First-principles data

bimolecular oxidative-addition reaction between CuI(g) and H2(g) producing CuH2I(g); ωB97X-D3(BJ) (remark: a species has a lower, rearranged form; the path may end in a higher isomer of the product; a species is a high-lying triplet, not what would really form); Hirshfeld charge of the copper atom in the product 0.34 e
gas-phase oxidative addition Mo(CH2CHCH2)Cp(CO) + Si2H6 → Mo(CH2CHCH2)(SiH3)2Cp(CO); ωB97X-D3(BJ); entropy change at 298 K and 1 bar from the separated reactants to the singlet activated complex of step 1 of 2 -183.3 J/(mol K); zero-point part of the activation enthalpy with respect to the separated reactants in step 1 of the 2-step singlet mechanism 8.6 kJ/mol
wurtzite aluminum nitride, substitutional Ru impurity at the Al site, net spin 1 μB at charge +2 and 0 μB at charge +1; HISS + one-dimensional multiphonon theory with HSE06 coupling (remark: from an extrapolated curve; other routes probably dominate; such values missed their lab check badly, and real capture can be far faster); hole-capture cross section of the +1 charge state at 300 K, direct multiphonon process 1.6e-22 cm²
phosphosilicate glass with one P to eight Si (modelled as Si32P4O74), one H2 molecule, at one cell's bottleneck, in a ring of 9 Si, 1 P and 10 O atoms, centred 2.29 Å from the nearest atom of the undisturbed glass, closest contact H to O 2.24 Å; r2SCAN+rVV10 (remark: not checked against measurements; the glass is a bond-switching model); activation energy for permeation, from the gas phase to the top of the easiest path through the glass 0.25 eV; percolation barrier for diffusion through the glass, measured from the deepest site 0.39 eV; zero-point contribution to the permeation barrier 0.13 eV
TaSi2 [P6222], neutral Ta vacancy, rich limits set by the pure elements or spontaneous vacancies, ignoring other compounds; DFT (r2SCAN) (remark: not checked against measurements); Ta-rich formation energy 3.39 eV; Si-rich formation energy 2.01 eV
a-In–Ga–Zn–O with cation ratio In:Ga:Zn = 1:1:4, O atom (bonded to 1 In, 1 Ga and 1 Zn; to 1 In, 1 Ga and 2 Zn without the defect; 3.41 Å from the defect) at interstitial H (charge -1; as H on metal; nearest metals Zn at 1.7 Å, In at 1.9 Å, Zn at 2.5 Å, In at 2.9 Å and Zn at 3.2 Å); LAK on r2SCAN geometries (remark: such values missed their lab check; a learned potential made the glass; usually not the lowest form at this charge); ¹⁷O quadrupole coupling constant (C_Q) 3.87 MHz
Si(001) with an overlayer of SiO2 (model 3), added F atom (bonded to 1 Si at 1.58 Å; 5.4 Å into the amorphous SiO2 from the interface) at an O dangling bond (backed by one Si) with F in place of the O (charge 0; 5.4 Å into the amorphous SiO2 from the interface) in a stack; PBEsol ΔSCF on HSE06 geometries (remark: atoms' shifts narrowly missed their lab check; one small model of the interface); binding energy of the fluorine 1s core level with respect to the top of the silicon valence band, calibrated on one measured line 686.81 eV
C + Ba system (two neutral atoms in free space), lowest electronic state found, relative to the separate atoms; scalar-relativistic MP2 (remark: not checked against measurements); E_int at R = 0.15 Å 10867.6 eV; E_int at R = 0.2 Å 6256.8 eV; E_int at R = 0.25 Å 3865.1 eV; E_int at R = 0.3 Å 2547.0 eV; E_int at R = 0.35 Å 1774.5 eV; E_int at R = 0.4 Å 1282.9 eV
interstitial O at the coincidence interface of C54 TiSi2(001) with Ta-terminated WC-type TaN(0001), one solute atom per 1.38 nm², matched at 7:19 surface cells, rotated by 4.2°, TaN strained by -1.2% and -1.8%, with a the shortest axis and c the longest; RPBE (remark: the same calculation in r2SCAN missed its lab check; an idealized interface, with no sites tried inside the TaN; the conductor would break within itself first); change in ideal work of separation per segregant atom, Rice-Wang thermodynamic model, segregant on the TiSi2 fracture surface (negative if embrittling) -0.59 eV
gas-phase dissociative ionization e⁻ + CrO2HEt → CrO2H⁺ (rearranged) + C2H5 + 2 e⁻; ωB97M-V//ωB97X-D3(BJ) (remark: not checked against measurements; unsure, as CCSD(T) disagrees; the double hybrid and the other functionals disagree); thermodynamic energy threshold E_thr at 0 K 9.25 eV
one added water molecule (whole or as two hydroxyls) in amorphous In-Zn oxide (In:Zn = 1:5), at a site beside a void where it rests at charge 0 as two hydroxyls, with O bonded to Zn at 1.94 Å, Zn at 1.98 Å, Zn at 2.30 Å, and O bonded to Zn at 1.97 Å, Zn at 2.16 Å, Zn at 2.22 Å; DD-PBE0 (remark: a learned potential made the glass; not checked against measurements, and a related check on crystals missed; one site in one model); E(2 OH) − E(intact molecule) -1.09 eV
corundum (alumina), complex of a substitutional Ge impurity at the Al site and a vacant Al site, charge 0, spin 1, about C1 symmetry, nucleus: O with 4 Al at 1.86 to 2.04 Å, 2.3 Å from the atom with the most spin, mean of 2 alike; r2SCAN on HSE06 geometries (remark: the ground state is unsure); ¹⁷O nuclear quadrupole coupling e²Qq/h 3.16 MHz; atomic spin population (Voronoi partitioning) 0.135 electrons
rhodium silicide [Pnma, #62], (110)-oriented surface, outer planes as cut: Si/Si/Rh/Rh at depths of 0.0/0.4/0.8/0.9 Å, axes: 5.6 × 3.1 × 6.4 Å; optB88-vdW//rev-vdW-DF2 (remark: not checked against measurements); work function Φ 4.80 eV
interstitial O in the subsurface of Al-terminated θ-CuAl2(001), the most weakly bound atom of an adsorbed layer of 9.6 O atoms/nm² (7 per cell), with the others left on the surface, most stable site up to 2.15 Å deep; rev-vdW-DF2 (remark: the layer reconstructs the surface, and other reconstructions may be lower; a host atom moved far off its site); largest shift in a host atom's position caused by all oxygen atoms in the cell 1.70 Å; elastic energy stored in the cell's host lattice by all its oxygen atoms 3.43 eV
nonpolar layered hexagonal AlN in which the layers are held flat and boron substitutes for 16.7% of the cations by filling neighboring basal layers in sequence, stress-free, Al40B8N48 cell; r2SCAN+rVV10 (remark: not checked against measurements); cell parameter a 3.184 Å; c-axis lattice constant 4.439 Å
formation of [Ni(CH2N5)2(H2O)4] from [Ni(CH2N5)(H2O)5]⁺ and CH2N5⁻ in aqueous solution with loss of H2O, ligand, in any protonation state: 5-aminotetrazolate; ωB97M-V/SMD//B3LYP-D4 with no outer waters (remark: this method missed its lab check; the method's mean absolute error on like measurements is 8.1 log units); common logarithm of the equilibrium binding constant at 25 °C 5.9; standard reaction free energy ΔG° at 25 °C -33.5 kJ/mol
one Cl atom replacing one O atom in amorphous In-Ga-Zn oxide (In:Ga:Zn atomic ratio 3:1:1); HSE06 (relaxed in HSE06) (remark: a learned potential made the glass; not checked against measurements); width (standard deviation) of the distribution over sites of V_O filling energies (from half a molecule of Cl2, charge going from 0 to +1, EF = E_CBM) 0.61 eV; width (standard deviation) of the distribution over sites of V_O filling energies (from half a molecule of Cl2, charge going from +2 to +1, EF = E_CBM) 0.57 eV
reaction 12 Al(CH3)2Cl(g) + ScBr3(g) → Al3Sc(s) + 6 Al(CH3)Cl2(g) + 3 AlBr(g) + 18 CH3(g); ωB97M(2) with measured sublimation enthalpies and rev-vdW-DF2's formation energy of the solid (remark: the same calculation in ωB97M-V missed its lab check); enthalpy of reaction at 298 K 36.17 eV
180° ferroelectric domain wall parallel to (010) in the polar orthorhombic (Pca2_1) phase of Zr0.875Ti0.125O2, with the tetragonal pattern kept and the polar layers in register, one random arrangement of 216 sites; r2SCAN+rVV10; mean bond distance around Zr atoms in the domain interior 2.158 Å; mean bond distance around Ti atoms in the domain interior 2.075 Å; ⟨d(Zr)⟩ at the DW 2.188 Å; ⟨d(Ti)⟩ at the DW 2.018 Å
reaction Co(CO)3(g) + e⁻ → Co(CO)2(g) + CO⁺(g) + 2e⁻; CCSD(T)//ωB97X-D3(BJ) (remark: not checked against measurements; some of this molecule's thresholds have a large triples correction; spin-contaminated); thermodynamic energy threshold E_thr at 0 K 15.23 eV
Si3N4 on Si(001), N atom (bonded to 1 H at 1.01 Å and 2 Si at 1.69 to 1.70 Å; 4.4 Å into the amorphous Si3N4 from the interface) in a stack; PBEsol ΔSCF on HSE06 geometries (remark: atoms' shifts narrowly missed their lab check; one small model of the interface); ΔBE(N 1s) vs. the amorphous Si3N4 interior mean 0.16 eV; initial-state (IS) term of the N 1s core-level shift (CLS) with the mean line inside the amorphous Si3N4 taken as zero -0.27 eV; total minus initial-state N 1s core-level shift (both relative to the mean line inside the amorphous Si3N4) 0.43 eV
Ni_Al substitution at the Σ3 (112)[1-10] STGB in CsCl-type NiAl, 2.49 solute atoms per nm²; r2SCAN + Landauer transport (remark: this method missed its lab check on pure metals' clean boundaries; may not be converged); ΔRA relative to the clean boundary 0.073 fΩ m²; specific resistance 0.364 fΩ m²; average probability of electron reflection 27.6 %; Landauer–Büttiker conductance per unit area 0.7580 ×10¹⁵ S/m²
nitrogen incorporated in place of oxygen in an amorphous In-Ga-O network (In-to-Ga ratio of 3 to 1), at an O site originally bonded to Ga at 1.97 Å, In at 2.12 Å, In at 2.19 Å, In at 2.32 Å; hybrid DFT (HSE06) (remark: a learned potential made the glass; not checked against measurements, and a related check on crystals missed; a single hole may be bound too weakly; one site in one model); effective correlation energy U 0.07 eV
elementary step Mo(NH3)Br* → Mo(NH2)Br* + H* on β-Mo2N(001) (Mo/N termination); RPBE//rev-vdW-DF2 (remark: this method puts whole depositions too far uphill; the program warned about an electronic state); energy of reaction with all species adsorbed separately -0.74 eV